{"formula": "HfS3", "sg": "P21/m", "case": "In substituting for S (site 1 of 3), 16.7% In", "xc": "TASK", "calculated electronic gap between occupied and empty levels [eV]": 0.000}
{"formula": "Sc2ZrN3", "case": "thin film exposing the (001) face, approximately 10 Å thick, {110} in cubic notation, with indium replacing the outermost scandium", "xc": "DFT (LDA)", "WF [eV]": 4.76}
{"formula": "BaPtZn3 (100) surface", "sg": "I4mm, tetragonal", "case": "6.6-Å-thick slab", "xc": "DFT-HSE06", "WF [eV]": 3.23}
{"formula": "ScRhGe", "sg": "P-62m, hexagonal", "xc": "DFT-PBEsol", "calculated band gap [eV]": 0.00}
{"formula": "SrAuAs", "sg": "P63/mmc, hexagonal", "case": "neutral Cu interstitial, 24-atom host supercell, chemical potentials taken from the elemental phases", "xc": "DFT-PBEsol", "formation energy E_f [eV]": 2.04}
{"formula": "CoPt", "sg": "P4/nmm", "case": "(100) surface, 10.7 Å film", "xc": "HSE12s", "remark": "doubtful: it includes the strain energy of another functional's geometry", "surface energy γ [J/m^2]": 0.77}
{"formula": "Hf3TaFe4", "sg": "P4/mmm", "case": "neutral Hf vacancy (site 2 of 2), 32-atom cell, from the pure elements", "xc": "DFT-r2SCAN", "formation energy E_f [eV]": 4.23}
{"formula": "Hf2NbMoC4", "sg": "R3m, rhombohedral", "xc": "DFT-PBEsol", "formation energy [eV per atom]": -0.65}
{"formula": "RbNa2NiO2 (100) surface", "sg": "I4/mmm, tetragonal", "case": "4.6-Å-thick slab", "xc": "DFT-PBEsol", "WF [eV]": 1.81}
{"formula": "rock salt NaH", "case": "neutral H vacancy, 54-atom cell, H-rich growth conditions", "xc": "DFT-r2SCAN", "formation energy E_f [eV]": 1.32}
{"formula": "MgCu6Al", "sg": "P-6m2, hexagonal", "case": "neutral Cu vacancy (site 2 of 2), 24 atoms per supercell", "xc": "DFT-r2SCAN", "mean radial shift ⟨Δr⟩ of the defect's first neighbours (negative if inward) [angstrom]": -0.018, "max. displacement of host atoms [angstrom]": 0.277}
{"formula": "Y3FeAg", "case": "(010) film, about 8 Å thick (on the ordered crystal's own axes)", "xc": "DFT-r2SCAN", "WF [eV]": 2.90}
{"formula": "GeSi2", "sg": "Pmna, orthorhombic", "case": "substitutional B impurity at the Si site (next to 4 Si), on 1 of 16 sublattice sites", "xc": "DFT-HSE06", "remark": "doubtful", "calculated electronic gap between occupied and empty levels [eV]": 0.000}
{"formula": "Pb3Sn2S4Se", "sg": "I4mm", "xc": "DFT-PBEsol", "V/N [Å^3/atom]": 25.4}
{"formula": "Pd4Pt5", "sg": "I4/mmm, tetragonal", "xc": "EAM (force field)", "V/N [Å^3/atom]": 14.8}
{"formula": "alpha-cristobalite GeO2", "sg": "P41212", "case": "Ir substituting for Ge, 1 in 8", "xc": "DFT-r2SCAN", "calculated largest gap near E_F [eV]": 1.283, "calculated electronic gap between occupied and empty levels [eV]": 1.283, "experiment": "undoped GeO2 (rutile, P42/mnm): optical gap 5.35 eV (direct-allowed transition)"}